DFT results

HSE06 hybrid DFT run on a Ga vacancy with added 2 H near the interface of amorphous Al2O3 on amorphous InGaZnO4, 2.2 Å into the amorphous InGaZnO4 from interface 1 (remark: one site in one model; an unsure charge correction; the passivant doesn't stay bonded at the defect; includes a wider rearrangement of the stack; not checked against measurements) finished: binding energy (positive if bound) relative to 2 free H atoms (charge -1 before and after) = 8.75 eV, binding energy (positive if bound) relative to 2 free H atoms (Fermi level at the CBM of amorphous InGaZnO4) = 7.33 eV
HSE06+D3(BJ) run on an O vacancy with added 2 H near the interface of amorphous Al2O3 on SnO(001), 2.7 Å into the SnO from interface 1 (remark: one site in one model; not checked against measurements) finished: binding energy (positive if bound) relative to 2 free H atoms (charge 0 before and after) = 4.44 eV
HSE06 hybrid DFT run on silicon vacancy with 2 added hydrogen atoms near the interface of HfO2 on silicon(001), 3.1 Å into the silicon from its upper (001) interface with HfO2 (interface 1) (remark: one site in one model; includes a wider rearrangement of the stack; its rebonding leaves an atom further out short of a bond; the passivant doesn't stay bonded at the defect; its depth differs with its charge; not checked against measurements) finished: binding energy (positive if bound) relative to 2 free H atoms (charge +2 before and after) = 3.81 eV, binding energy (positive if bound) relative to 2 free H atoms (Fermi level at the VBM of Si) = 5.43 eV
HSE06 hybrid DFT run on Si vacancy with added 2 H near the interface of pseudomorphic Si0.75Ge0.25 on Si(001), located in Si0.75Ge0.25, interface 1 at a distance of 3.4 Å (remark: one site in one model; not checked against measurements) finished: binding energy (positive if bound) relative to 2 free H atoms (charge -2 before and after) = 4.95 eV, binding energy (positive if bound) relative to 2 free H atoms (Fermi level at mid-gap of Si0.75Ge0.25) = 5.87 eV, binding energy (positive if bound) relative to 2 free H atoms (Fermi level at the CBM of Si0.75Ge0.25) = 5.14 eV
r2SCAN meta-GGA run on complex of one oxygen vacancy and 2 hydrogen atoms near the a-HfO2/a-SiO2 interface, distance from interface 1 into the amorphous HfO2: 2.0 Å (remark: one site in one model; not checked against measurements) finished: binding energy (positive if bound) relative to 2 free H atoms (charge 0 before and after) = 5.55 eV, binding energy (positive if bound) relative to 2 free H atoms (Fermi level at the CBM of amorphous HfO2) = 4.49 eV
HSE06 hybrid DFT run on an O vacancy with added 2 H near the interface of Al2O3 on cation-terminated In0.5Ga0.5As(001), 0.1 Å into the In0.5Ga0.5As from interface 1, the upper cation-terminated (001) face of In0.5Ga0.5As against Al2O3 (remark: one site in one model; not checked against measurements) finished: binding energy (positive if bound) relative to 2 free H atoms (charge +2 before and after) = 5.54 eV, binding energy (positive if bound) relative to 2 free H atoms (charge +1 before and after) = 4.47 eV, binding energy (positive if bound) relative to 2 free H atoms (charge 0 before and after) = 4.10 eV, binding energy (positive if bound) relative to 2 free H atoms (Fermi level at the VBM of In0.5Ga0.5As) = 5.03 eV, binding energy (positive if bound) relative to 2 free H atoms (Fermi level at mid-gap of In0.5Ga0.5As) = 4.51 eV, binding energy (positive if bound) relative to 2 free H atoms (Fermi level at the CBM of In0.5Ga0.5As) = 4.10 eV
r2SCAN meta-GGA run on O-vacancy–2H complex near the interface of a SiO2 overlayer on the polar Al0.25Ga0.75N faces, 1.0 Å inside a-SiO2, from interface 1, the metal face (0001) of Al0.25Ga0.75N against SiO2 (remark: one site in one model; includes a wider rearrangement of the stack; not checked against measurements) finished: binding energy (positive if bound) relative to 2 free H atoms (charge +2 before and after) = 5.73 eV, binding energy (positive if bound) relative to 2 free H atoms (Fermi level at mid-gap of Al0.25Ga0.75N) = 5.73 eV
r2SCAN meta-GGA run on V_O–2H complex near the interface of the HfO2/SiO2 stack with Si0.75Ge0.25(001) strained to Si, within the amorphous SiO2 network, 2.8 Å beyond interface 1, where the upper (001) surface of Si0.75Ge0.25 joins it (remark: one site in one model; not checked against measurements) finished: binding energy (positive if bound) relative to 2 free H atoms (charge 0 before and after) = 7.01 eV, binding energy (positive if bound) relative to 2 free H atoms (Fermi level at the VBM of Si0.75Ge0.25) = 7.01 eV, binding energy (positive if bound) relative to 2 free H atoms (Fermi level at mid-gap of Si0.75Ge0.25) = 7.01 eV, binding energy (positive if bound) relative to 2 free H atoms (Fermi level at the CBM of Si0.75Ge0.25) = 7.01 eV
HSE06 hybrid DFT run on complex of one oxygen vacancy and 2 hydrogen atoms near the a-Al2O3/a-SiO2 interface, distance from interface 1 into the amorphous SiO2: 0.5 Å (remark: one site in one model; the passivant doesn't stay bonded at the defect; a nearby site is lower; a lower state of another sort isn't counted; not checked against measurements) finished: binding energy (positive if bound) relative to 2 free H atoms (charge +1 before and after) = 4.41 eV